Computed values

[GGA-PBEsol] Co3PtNi2Cu2Al8 (I4mm): net magnetic moment μ = 0.1 μ_B/atom
[HSE03] (112̄0) rhombohedral VSnO₂ surface (R3̄m), 6.1 Å film: net magnetic moment μ = 0.4 μ_B/atom
[r2SCAN+D3(BJ)-ATM] Ag2InSe2S (Cc), (010) surface, 12.5 Å film: mean density of states in a window of roughly ±0.2 eV centred on E_F = 0.648 states/eV per atom
[HSE] (100) orthorhombic Sc₂NiIn₂Sn₄ surface (Cmmm), 4.2 Å film: mean density of states in a window of roughly ±0.2 eV centred on E_F = 0.466 states/eV per atom
[GGA-PBEsol] hexagonal Hf₆ZnSn₂ (P6̄2m): calculated bandgap = 0.0 eV
[GGA-PBEsol] (101̄1) rhombohedral Ta₆Nb surface (R3̄), 8.2 Å film: specific surface energy = 2.9 J m-2
[HSE] monoclinic Ba₃Pd₂Ag₇ (C2/m), neutral silver self-interstitial (Agᵢ), 36-atom cell, from the pure elements (remark: doubtful: it includes the strain energy of another functional's geometry): defect formation enthalpy ΔH_f = 2.1 eV
[r²SCAN] tetragonal FeNi₆Ga (P4/mmm), neutral nickel-site vacancy (VNi) (next to 4 Ga and 8 Ni), 32-atom cell: average outward displacement of the defect's nearest neighbors = -0.020 angstrom, largest displacement of a host atom = 0.057 angstrom